Simulation summary

Within hybrid DFT (HSE06), Zn substituting for Cu in Cs5CuO2Te (P4/mmm) (1 in 4) (remark: doubtful) is found to have a net spin moment of the cell of 1 μB.
A neutral Cr vacancy (4-fold site) in MgCr6P4 (P-6m2) (33-atom cell) was studied in DFT-PBEsol (remark: doubtful), where its net spin moment of the cell equals 2.484 μB.
The neutral point defect V$_{Li}$ in Na$_{2}$Li$_{2}$ZrO$_{4}$ (sodium lithium zirconium oxide) (C2/m) (27 atoms per supercell) was studied in vdW-DF-cx, where its net spin moment of the cell equals 1 μB and its largest spin moment on one atom equals 0.186 μB.
A neutral Sb vacancy in Cs2AuSb (Cmcm) (32-atom cell) was studied in MS-PBEl, where its net spin moment of the cell equals 0.999 μB and its largest spin moment on one atom equals 0.017 μB.